Computed values

We ran DFT-r2SCAN on Al2Zr2O7 (C2/m) (at 12 GPa) and found that its CBM effective mass is 1.26 m_e.